First-principles data

formula & symmetry & method & result \\
\hline
rhombohedral CsK$_{2}$Mg$_{3}$H$_{9}$ & R$\bar{3}$m, No. 166 & r²SCAN shifted to the HSE06 gap & optical absorption edge at 1 μm⁻¹ (direct transitions only) 4.70 eV; computed blueshift of the absorption onset from the bandgap 1.02 eV; optical absorption edge at 10 μm⁻¹ (direct transitions only) 5.49 eV; direct absorption coefficient at 589 nm 0.00 per μm; ideal solar cell efficiency for a 0.5 μm thick absorber with direct absorption only 0.0 % \\
orthorhombic Y$_{3}$GaO$_{6}$ & Cmc2$_{1}$, No. 36 & r²SCAN + SOC & SOC-induced valence-band spin splitting 2 meV; magnitude of the conduction-band spin splitting 0.00 meV \\
ScZrCoRu & F-43m & r²SCAN & largest sphere-integrated spin magnetic moment 1.31 μ_B \\
Nb5V2Mo4 & C2/m & r²SCAN & ε$_{1}$ at 633 nm -4.0; imaginary part of the dielectric constant at a wavelength of 633 nm 28 \\
rhombohedral InNb$_{3}$(PO$_{4}$)$_{6}$ & R3, No. 146 & r²SCAN + SOC & r²SCAN bandgap including SOC 3.50 eV \\
tetragonal KNa$_{2}$Zn$_{2}$F$_{7}$ & I4/mmm, No. 139 & r²SCAN & density of states effective mass for electrons 0.51 m_e; conduction band effective density of states N$_{c}$ at 300 K 9.2e+18 cm^-3; energy separation to the next conduction band 1.57 eV; hole effective mass 2.2 m_e; hole DOS mass m$_{dh}$ 7.6 m_e; valence-band effective DOS at 300 K 5.3e+20 cm^-3 \\
monoclinic Y$_{5}$BiTe$_{5}$ & C2/m, No. 12 & r²SCAN+rVV10 & Y 4d projected DOS at the Fermi level (states/eV per Y atom) 0.61; Bi 6s projected DOS at the Fermi level (states/eV per Bi atom) 0.003; Bi 6p projected DOS at the Fermi level (states/eV per Bi atom) 0.084; Te 5s projected DOS at the Fermi level (states/eV per Te atom) 0.002; Te 5p projected DOS at the Fermi level (states/eV per Te atom) 0.060 \\
tetragonal LaZnSi & I$\bar{4}$m2, No. 119 & r²SCAN & ε″ (interband, 3 eV) 13; ε″ (interband, 5 eV) 8.9 \\
CsKAl$_{2}$Cl$_{8}$ & R$\bar{3}$ & r²SCAN+rVV10 & EFG tensor eigenvalue V$_{zz}$ for Cs -3.66 ×10²¹ V/m²; Cs-site field-gradient asymmetry parameter 0.00; magnitude of C$_{Q}$(Cs) 0.303 MHz; highest pure quadrupole resonance frequency of cesium 0.065 MHz; EFG tensor eigenvalue V$_{zz}$ for K -0.008 ×10²¹ V/m²; K-site field-gradient asymmetry parameter 0.00 \\
orthorhombic Nb$_{6}$MnRu$_{5}$ & Immm, No. 71 & r²SCAN & electronic DOS at the Fermi energy 0.79 per eV per atom \\
BaSi2B2O8 & Pnma & r²SCAN & incompressibility 76 GPa \\
rhombohedral YSc$_{2}$ & R$\bar{3}$m, No. 166 & r²SCAN & absorption cross section per unit volume of a small sphere in water from 400 to 700 nm 20 μm²/μm³; absorption cross section per unit volume of a small sphere in water from 700 to 1350 nm 5.2 μm²/μm³ \\
Nb2V3Mo & R-3m & r²SCAN & ε″ (interband, 3 eV) 19; ε″ (interband, 5 eV) 15 \\
hexagonal AgS & P6$_{3}$/mmc, No. 194 & r²SCAN & E$_{f}$ -0.1 eV/atom \\
hexagonal UHBr$_{2}$ & P6$_{3}$/mmc, No. 194 & r²SCAN+rVV10 & E$_{f}$ -1.4 eV/atom \\
orthorhombic Fe$_{17}$InO$_{24}$ & Imm2, No. 44 & r²SCAN+U & μ$_{0M}$ 0.74 T \\
tetragonal MgIrGe & P4/nmm, No. 129 & r²SCAN & Ir–Ge nearest-neighbor distance 2.53 angstrom; Mg–Ge nearest-neighbor distance 2.74 angstrom \\
tetragonal TaPdZn$_{2}$ & P4/mmm, No. 123 & r²SCAN & L* 76; CIELAB a* 3; b* 10; chroma in the CIE L*a*b* colour space 11 \\
orthorhombic Y$_{4}$Ni$_{3}$Ag & Pmm2, No. 25 & r²SCAN & closest Ni–Ni contact distance 2.63 angstrom; Ni–Ag nearest-neighbor distance 2.70 angstrom; Y–Ni nearest-neighbor distance 2.76 angstrom \\
tetragonal Y$_{2}$ZrN$_{3}$ & I4/mmm, No. 139 & r²SCAN & yttrium 4d occupation number per atom 1.5; occupied Y 4d band center relative to the Fermi level -3.82 eV; zirconium 4d occupation number per atom 2.3; occupied Zr 4d band center relative to the Fermi level -3.96 eV; nitrogen 2p occupation number per atom 4.2; occupied N 2p band center relative to the Fermi level -3.98 eV \\
orthorhombic Sr$_{3}$IrIn & Pmmn, No. 59 & r²SCAN & unscreened intraband plasma energy 2.48 eV; smallest principal value of unscreened ħω_p 1.75 eV; lowest plasmon excitation energy 9.57 eV; plasmonic FOM (−Re ε/Im ε) at 633 nm 0.05; fraction of incident sunlight absorbed by an opaque specimen 48 %; T$_{lum}$ (film thickness 10 nm) 38 % \\
monoclinic La$_{8}$NiAg$_{2}$ & C2/m, No. 12 & r²SCAN & lanthanum 5d occupation number per atom 2.3; occupied La 5d band center relative to the Fermi level -1.21 eV; lanthanum 4f occupation number per atom 0.1; occupied La 4f band center relative to the Fermi level -0.93 eV; nickel 3d occupation number per atom 8.8; occupied Ni 3d band center relative to the Fermi level -1.82 eV \\
orthorhombic La$_{2}$YAu & Imm2, No. 44 & r²SCAN & E$_{f}$ -0.4 eV/atom \\
hexagonal Lu$_{3}$Ni$_{8}$Al & P6$_{3}$/mmc, No. 194 & r²SCAN & volume 14 Å³/atom \\
monoclinic Cu$_{2}$ZnSnTe$_{3}$Se & Cm, No. 8 & r²SCAN+rVV10 & electronic DOS at the Fermi energy 0.023 per eV per atom \\
cubic Ca$_{12}$Bi$_{4}$N$_{3}$Se & Im$\bar{3}$m, No. 229 & r²SCAN+rVV10 & ε″ (interband, 0.5 eV) 11; ε″ (interband, 0.75 eV) 1.4; ε″ (interband, 1 eV) 1.7; ε″ (interband, 1.25 eV) 2.1; ε″ (interband, 1.5 eV) 0.84; ε″ (interband, 2 eV) 2.1 \\
tetragonal ordered LaCu$_{2}$Sn$_{1.5}$Ge$_{0.5}$ & P$\bar{4}$m2, No. 115 & r²SCAN & R(450 nm) 49 %; R(550 nm) 52 %; R(633 nm) 52 %; R(650 nm) 53 % \\
tetragonal Ba$_{2}$Mg$_{3}$InGe$_{4}$ & P$\bar{4}$m2, No. 115 & r²SCAN & Bader partial charge averaged over Ba sites 1.23 e; Bader partial charge averaged over Mg sites 1.50 e; Bader partial charge averaged over In sites 0.11 e; Bader partial charge averaged over Ge sites -1.77 e \\
hexagonal Ta$_{2}$Fe$_{3}$Ru & P6$_{3}$/mmc, No. 194 & r²SCAN & modulus of elasticity in shear 79.5 GPa; Young's modulus of elasticity 210 GPa; transverse contraction ratio 0.32; ρ 12.5 g cm⁻³; bulk modulus (K) 198 GPa; universal elastic anisotropy index 0.18 \\
Y4MgAl12 & Im-3m & r²SCAN & R(450 nm) 67 %; R(550 nm) 66 %; R(633 nm) 64 %; R(650 nm) 64 % \\
orthorhombic Sc$_{6}$Ga$_{5}$Sb & Cmmm, No. 65 & r²SCAN & closest Ga–Ga contact distance 2.85 angstrom; Sc–Ga nearest-neighbor distance 2.90 angstrom; Sc–Sb nearest-neighbor distance 3.03 angstrom \\
monoclinic Sr$_{4}$LaTi$_{5}$O$_{15}$ & C2/m, No. 12 & r²SCAN+U & Bader partial charge averaged over Sr sites 1.63 e; Bader partial charge averaged over La sites 2.17 e; Bader partial charge averaged over Ti sites 2.32 e; Bader partial charge averaged over O sites -1.35 e \\